CdPbSSe (R3m) | PET-MAD-S 1.6 (machine-learned potential) | bulk modulus 61 GPa
SnGeS2 (Pmn21) | DFT-LDA | bulk modulus 46 GPa
MnCl2 (P42/nmc) | SevenNet-0+D3(BJ) (machine-learned potential) (remark: not the ground state; doubtful: it relaxed to a cell whose proportions differ from the given one's by over 8%) | bulk modulus 20 GPa; vs experiment: MnCl2 (R-3m): bulk modulus 17.8 GPa
RuCo2NiSi4 (R-3m) | MACE-MPA-0 (machine-learned potential) | bulk modulus 236 GPa